Simulation summary

With r²SCAN, we obtain for Al-site Ag at the [1-10] symmetric tilt Σ3 (111) grain boundary in CsCl-type IrAl (one segregated atom for every 0.62 nm² of boundary) (remark: not checked against measurements) a segregation energy from a substitutional site in bulk IrAl (negative if bound) (most stable site) of -0.52 eV.

With HSE, we obtain for a Co-on-Sn substitution in cassiterite (SnO2) (M_tot = 1 μ_B at q = 0, M_tot = 2 μ_B at q = -1, metastable state at q = -1) (remark: a lower electronic state was found; such values missed their lab check) an emission width at 0 K (hole capture at charge -1) of 0.49 eV.

Calculations on an interstitial B atom in WC [P-6m2, hexagonal] (B at its preferred site, with 3 C in its coordination shell) with r²SCAN (remark: rough, from a coarse k-mesh) yield a relaxation volume of 4.4 Å³.

Calculations on wurtzite-type GaN with zinc substituted on 25% and germanium on 25% of the cation sites (cell and ions relaxed to zero stress, one Ga24Zn12Ge12N48 SQS cell, single ferroelectric domain) with r²SCAN+rVV10 yield a clamped-ion piezoelectric constant e33 of -0.88 C/m², an internal-strain part of the piezoelectric constant e33 of 1.57 C/m² and a clamped-ion elastic constant C33 of 454 GPa.

With B3LYP-D4/C-PCM with no outer waters, we obtain for [Cu(CN)2(H2O)]- in aqueous media (T-shaped, singlet, ligand bound by 2 C; ligand, in any protonation state: cyanide) a O-H bond length of the most positive H of 0.970 Å, a zero-point energy of 99.2 kJ/mol and a coordination number of Cu of 3.

With ωB97M-V/SMD//B3LYP-D4, we obtain for HF-induced splitting of Sc(OH)2(H2O)-OSc(OH)2(H2O) (Sc2O3 model cluster) at its Sc–O bond with H3O⁺ as co-reactant under aqueous conditions (extra explicit H2O: 3, etchant: 1 mol/L, preassociated, pathway: metal binds incoming ligand first) (remark: this method missed its lab check; the metal has fewer neighbors than in many solids, so may react far more easily than its film; the metal may hold too few waters; ωB97M-V's barriers on metals are below measured ones; forms with a further bridge, which can be much lower, were left out) a gas-phase electronic part of the Gibbs energy barrier at 25 °C of 126.9 kJ/mol, a continuum solvation part of the Gibbs energy barrier at 25 °C of -67.7 kJ/mol, a zero-point part of the Gibbs energy barrier at 25 °C of -8.0 kJ/mol, a thermal enthalpy part of the Gibbs energy barrier at 25 °C of 2.8 kJ/mol and an entropic (-TΔS) part of the Gibbs energy barrier at 25 °C of -6.6 kJ/mol.

Calculations on an interstitial Pd atom in cubic BN with G₀W₀@r²SCAN + r²SCAN relaxation energies (remark: a lower state may be missing; less sure for a partly filled d or f shell; an unsure finite-size correction; the host's gap may be too narrow; not converged with the cell's size; not checked against measurements) yield a transition level above valence band (+3/+2) of 0.99 eV.

With rev-vdW-DF2//r²SCAN+rVV10, we obtain for the reaction Pb (adatom) + Si (top layer) → Pb (top layer) + Si (adatom) (incorporation of an adatom) on clean Si(001)-2×1, strained by −3.0% in its plane (2.22 nm² cell) (remark: not checked against measurements) an incorporation energy (negative if favourable) of 0.42 eV.

Calculations on the aqueous cleavage of the Al-O bond of AlCl2(H2O)-OAl(OH)2(H2O) (a cluster model of Al2O3) by acid hydrolysis with H3O⁺ (3 further explicit waters, etchant at 1 mol/L, hydrolysis) with ωB97M-V/SMD//B3LYP-D4 (remark: this method missed its lab check; the change with temperature is unreliable; the metal has fewer neighbors than in many solids, so may react far more easily than its film; the metal may hold too few waters; ωB97M-V's barriers on metals are below measured ones; forms with a further bridge, which can be much lower, were left out) yield a Gibbs energy barrier at 80 °C (largest rise from the reactants or any minimum reached first) of 31.2 kJ/mol, a log10 of the Eyring rate per bond in s⁻¹ (80 °C, 1 mol/L of etchant) of 8.2, a Gibbs energy barrier at 160 °C (largest rise from the reactants or any minimum reached first) of 30.4 kJ/mol and a log10 of the Eyring rate per bond in s⁻¹ (160 °C, 1 mol/L of etchant) of 9.3.

With ωB97M-V/SMD//B3LYP-D4 with 12 explicit outer waters, we obtain for the ligand substitution reaction of [Ba(H2O)9]²⁺ with C6H5O7³⁻ that produces [Ba(C6H5O7)(H2O)5]⁻ and 4 H2O in aqueous medium (ligand, in any protonation state: citrate) (remark: this method missed its lab check; the method's mean absolute error on like measurements is 2.5 log units) a log10 of the binding constant at 25 °C of 5.0 and a standard Gibbs energy of reaction at 25 °C of -28.4 kJ/mol.

Calculations on the aqueous conversion of [Bi(NO3)(OH)(H2O)5]⁺ (distorted pentagonal bipyramidal, singlet, ligand bound by 1 O) to [Bi(NO3)(OH)(H2O)4]⁺ (pentagonal pyramidal, singlet, ligand bound by 1 O) (balanced by liquid water; ligand, in any protonation state: nitrate) with PBE0-D3(BJ)/SMD//B3LYP-D4 with no outer waters (remark: not checked against measurements) yield a standard Gibbs energy change at 25 °C of -11.4 kJ/mol.

With HSE06 on r²SCAN geometries, we obtain for an In atom (with a share of the trapped electrons; neighbours O at 2.14, 2.14, 2.23, 2.56 and 2.62 Å; nearest metal In at 3.05 Å; 1.74 Å from the defect) at an O vacancy with one H 2.0 Å away (charge -1; as H on metal; the missing O was bonded to 3 In; the metals nearest to the vacant site are In at 1.7 Å, In at 1.7 Å, In at 2.2 Å, Ga at 3.6 Å and Ga at 3.6 Å) in amorphous InGaZnO_x (In/Ga/Zn molar ratio 3/1/2) (remark: such values missed their lab check, which had only other elements; a learned potential made the glass; metals trap two of the electrons, and in HSE06 such forms are almost never as stable as charge +1; the sign means little, as η is near 1) a quadrupole coupling C_Q of ¹¹⁵In of -218 MHz and a field-gradient asymmetry η of 0.95.

Calculations on an O atom (bonded to 2 In and 1 Ga; 2.69 Å from the defect) at an O vacancy holding one H (charge -1; as H on metal; the missing O was bonded to 2 In and 2 Ga; nearest metals Ga at 1.9 Å, In at 2.1 Å, In at 2.2 Å, Ga at 2.3 Å and Ga at 3.6 Å) in amorphous InGaO_x (In/Ga = 1/1) with r²SCAN (remark: such values missed their lab check; a learned potential made the glass; metals trap two of the electrons, and in HSE06 such forms are almost never as stable as charge +1; the sign means little, as η is near 1) yield a quadrupole coupling C_Q of ¹⁷O of 3.65 MHz and a field-gradient asymmetry η of 0.91.

Calculations on Sn on Si's site next to Te on Si's site in diamond cubic Si [Fd-3m] (net spin 1 μB at charge +1 and 0 μB at charge 0) with DD-r²SCAN (remark: depends on the cell's size; such barriers missed their lab check, and real ones can be far lower) yield a Marcus capture barrier (electron capture at charge +1) of 0.35 eV.

With DD-r²SCAN, we obtain for Al on Si's site next to vanadium (V, which isn't a vacancy) on Si's site in 4H-SiC [P63mc] (in its lowest form at each charge) (remark: the pair may not be bound; not checked against measurements) a relaxation volume (charge -2, Fermi level at the valence band top) of 10.4 Å³, a relaxation volume (charge -2, Fermi level at the conduction band bottom) of 9.4 Å³, a slope of the formation energy with tensile biaxial strain in the (001) plane (charge -2, Fermi level at the valence band top) of -254 meV/%, a slope of the formation energy with tensile strain under uniaxial stress along [100] (charge -2, Fermi level at the valence band top, minimum over orientations) of -102 meV/% and a slope of the formation energy with tensile strain under uniaxial stress along [100] (charge -2, Fermi level at the valence band top, maximum over orientations) of -99 meV/%.

With rev-vdW-DF2, we obtain for RuCl2(CO)3 adsorbed on the Al-terminated RuAl(100) surface pre-covered by 3.7 Cl nm⁻² (1.07 nm² of surface per periodic cell) (remark: this method missed its lab check on clean surfaces; an adsorbed state may be short-lived; it may split as it lands; the search may have missed a lower arrangement of the layer) a change in adsorption energy from the clean surface (positive if weaker) of 0.35 eV.

With r²SCAN molecular dynamics, we obtain for one impact of a neutral 50 eV Ar atom on fluorinated monoclinic HfO2(-111) with 18.3 F per nm², after 4.6 exchanges per nm² of O for 2 F (incidence ⊥ surface, F 0.85 Å off the incident axis at depth 2.1 Å, Hf 1.61 Å off it at depth 2.9 Å, slab T = 0 K, depth from the top host atom (+ below, − above)) (remark: one trajectory, not a mean) a depth of the projectile (at 25.7 fs) of 1.24 Å, a depth of the projectile (at 26.7 fs) of 1.37 Å, a depth of the projectile (at 48.5 fs) of 2.92 Å, a depth of the projectile (at 89 fs) of 3.28 Å, a depth of the projectile (at 202.4 fs) of 1.17 Å and a depth of the projectile (at 274.3 fs) of -0.71 Å.

Calculations on a Ga atom (bonded to 4 O; 3.83 Å from the defect) at interstitial H (charge -1; as a hydroxyl; nearest metals In at 2.5 Å, In at 2.6 Å, Ga at 2.6 Å, In at 2.6 Å and In at 2.8 Å) in amorphous InGaZnO_x (In/Ga/Zn molar ratio 3/2/1) with r²SCAN (remark: such values missed their lab check; a learned potential made the glass; it may ionize in a larger cell; metals trap two of the electrons, and in HSE06 such forms are almost never as stable as charge +1) yield a quadrupole coupling C_Q of ⁷¹Ga of 22.4 MHz and a field-gradient asymmetry η of 0.22.

With HSE, we obtain for V_O near the amorphous-Al2O3/ZnO(11-20) interface (0.5 Å into the amorphous Al2O3 from interface 1, at a site bonded to 2 Al + 1 Zn, Fermi level at the VBM of ZnO, against O2 molecules) (remark: one site in one model; not checked against measurements) a formation energy (charge 0) of 5.71 eV.

Calculations on an As dangling bond (backed by one As, one Ga and one In) with added SH near the interface of Al2O3 on As-terminated In0.5Ga0.5As(001) (In0.5Ga0.5As side of interface 2 with Al2O3 (lower In0.5Ga0.5As(001) face, As-terminated), distance 1.3 Å) with HISS (remark: one site in one model; the defect moves or rebonds away from this site; the site was built around H, so may be tight; a lower structure may be missing; the passivant also bonds to other atoms; a nearby site is lower; a lower state of another sort isn't counted; not checked against measurements) yield a binding energy (positive if bound) relative to a free SH radical (Fermi level at the VBM of In0.5Ga0.5As) of 2.02 eV.

With transition-state theory on r²SCAN+rVV10 with PBEsol's prefactor, we obtain for an isolated Y adatom on Pd(111) (remark: this method missed its lab check on barriers; the slab's magnetism may be an artefact) a rate per path of hopping in the easiest direction (25 °C) of 3.1e+10 s⁻¹ and a rate per path of hopping in the easiest direction (100 °C) of 7e+10 s⁻¹.

Calculations on Al on Si's site near the interface of SiO2 on the polar faces of Al0.25Ga0.75N (5.7 Å into the amorphous SiO2 from interface 2, the N face, (000-1), of Al0.25Ga0.75N against SiO2, at a site bonded to 4 O) with r²SCAN (remark: one site in one model; the same calculation in HSE06 missed its lab check) yield a transition level above valence band of Al0.25Ga0.75N (0/-1) of 0.34 eV.

With r²SCAN-D4/SMD//B3LYP-D4, we obtain for the aqueous oxidation of the Si-H bond of SiH(GeH3)(OH)-H (a cluster model of SiGe) by H2O2 (3 further explicit waters, etchant at 1 mol/L, multistep oxidation) (remark: this method missed its lab check; the change with temperature is unreliable) a log10 of the Eyring rate per bond in s⁻¹ (80 °C, 1 mol/L of etchant) of 0.8.

Calculations on antisite disorder in Al3V [I4/mmm] (D022 structure, long-range order parameter 0.00, where 1 is ordered and 0 random, begun with parallel moments, atoms at rest, averaged over directions, two spin channels in parallel) with r²SCAN + Kubo-Greenwood on PBEsol geometries (remark: not checked against measurements; spin mixing could raise it; some moments ended antiparallel, which may not be the lowest order; a cell changed shape, which a film might not allow; this functional tends to overestimate metals' moments) yield a residual resistivity of 144 μΩ cm.

With GGA-PBEsol, we obtain for substitutional Ni on Si sites at the (113) twin boundary of C54-TiSi2 (area per solute 0.72 nm², axis convention a < b < c) (remark: not checked against measurements; the fracture surfaces are metastable; may depend strongly on the coverage) a Rice-Wang change in the work of separation per solute atom (negative if embrittling) (solute at its most stable site on either fracture surface) of 0.65 eV.

Calculations on gaseous MoCp2(NH2)2 (name: diamidobis(cyclopentadienyl)molybdenum) with binary-encounter-Bethe (BEB) theory on G0W0 levels//ωB97X-D3(BJ) (remark: not checked against measurements) yield a total electron-impact ionization cross section at 50 eV of 37.1 Å², a total electron-impact ionization cross section at 70 eV of 38.5 Å², a total electron-impact ionization cross section at 100 eV of 37.1 Å², a total electron-impact ionization cross section at 200 eV of 29.0 Å², a total electron-impact ionization cross section at 500 eV of 16.9 Å² and a total electron-impact ionization cross section at 1000 eV of 10.2 Å².

With PBE0-D3(BJ)/SMD//B3LYP-D4, we obtain for H3PO4 attack on a MoO2(OH)-OMoO2OH cluster representing MoO3 with Mo–O bond rupture in aqueous medium (pathway other than the lowest located, new ligand first coordinates at the metal center, 2 additional waters treated explicitly, 1 molar etchant) (remark: this method missed its lab check; the metal has fewer neighbors than in many solids, so may react far more easily than its film; the metal may hold too few waters; ωB97M-V's barriers on metals are below measured ones; forms with a further bridge, which can be much lower, were left out) a Gibbs energy barrier at 25 °C (largest rise from the reactants or any minimum reached first) of 32.7 kJ/mol.

With HISS, we obtain for an interstitial H atom next to a F-on-O substitution in alpha-Al2O3 [R-3c, rhombohedral] (M_tot = 1 μ_B at q = -1, M_tot = 0 μ_B at q = -2, metastable state at q = -1) (remark: one charge is never the lowest (negative U); it has rearranged away from the named sites; such values missed their lab check) a vertical photoionization energy (electron release from charge -2) of 3.88 eV and a vertical emission energy if radiative (hole capture at charge -2) of 5.57 eV.

With BEEF-vdW on rev-vdW-DF2 geometries, we obtain for an ordered monolayer of the thiol C8H18S (R-SH → RS* + ½ H2, R = octyl) on bare CoSi2(111), ending in a Si-Co-Si trilayer (5.47 molecules/nm², 2 per cell) (remark: this kind of calculation missed its lab check; such changes were mostly too negative) a change in work function on coating of -2.33 eV.

Calculations on a single W adatom on one layer of pseudomorphic Mo on Ta(110) with transition-state theory on RPBE with r²SCAN+rVV10's prefactor (remark: not checked against measurements; the added element's arrangement is assumed; the prefactor is assumed, and may be tenfold off) yield a rate per path of exchange with a surface atom (25 °C) of 1e-06 s⁻¹, a rate per path of exchange with a surface atom (100 °C) of 0.0040 s⁻¹, a rate per path of exchange with a surface atom (250 °C) of 51 s⁻¹ and a rate per path of exchange with a surface atom (400 °C) of 9600 s⁻¹.

With HISS, we obtain for N substituting for O near the SiO2/GaN interfaces on both polar faces (a-SiO2/GaN(0001) Ga-face, interface 1, 2.3 Å into the a-SiO2, site bonded to 2 Si) (remark: one site in one model; the same calculation in HSE06 missed its lab check) an effective correlation energy U (charge 0) of 1.94 eV.

Calculations on a free-standing (011) film of 8 cation layers cut from polar orthorhombic (Pca21) Hf0.5Zr0.5O2 (polar axis c, Hf and Zr in alternate planes, at +1.5% biaxial strain, with 1 × (OH⁻ added on the positive face and H⁺ added on the negative face) per 39 Å² cell) with HSE06 on r²SCAN+rVV10 geometries (remark: not checked against measurements; the bare film is only metastable; sensitive to the arrangement of H) yield a change in ionisation energy from the bare film (from the bulk band edge, mean of both faces) of 0.25 eV.